DFT results

ordered InSbS1.5Te1.5 (Cm)
functional: PET-OMat-S+D3(BJ) (machine-learned potential)
remark: without LO-TO splitting
top optical phonon: 276 cm-1